First-principles data

Formula	Case	Theory	Remark	Tilt of the tails from the surface normal [degrees]
pristine Cu(110)	ordered monolayer of the carboxylic acid C5H10O2 (R-COOH → RCOO* + ½ H2, R = butyl), 3.72 molecules per nm², 1 per cell	rev-vdW-DF2	this kind of calculation missed its lab check; such tilts were far too large	54
bare Co(0001)	ordered monolayer of the phosphonic acid C18H39O3P (R-PO(OH)2 → RPO3* + H2, R = octadecyl), 3.81 molecules per nm², 1 per cell	rev-vdW-DF2	this kind of calculation missed its lab check; such tilts were far too large	46
clean (110) facet of NiAl	ordered monolayer of the carboxylic acid C12H25NO2 (R-COOH → RCOO* + ½ H2, R = 11-aminoundecyl), 4.33 molecules per nm², 1 per cell	rev-vdW-DF2	this kind of calculation missed its lab check; such tilts were far too large	41
clean (100) facet of ZrN	ordered monolayer of the carboxylic acid C19H38O2 (R-COOH → RCOO* + ½ H2, R = octadecyl), 4.77 molecules per nm², 1 per cell	rev-vdW-DF2	this kind of calculation missed its lab check; such tilts were far too large	29
pristine Pt(111)	ordered monolayer of the carboxylic acid C7H5F9O2 (R-COOH → RCOO* + ½ H2, R = 1H,1H,2H,2H-perfluorohexyl), 3 molecules per nm², 1 per cell	rev-vdW-DF2	this kind of calculation missed its lab check; such tilts were far too large	52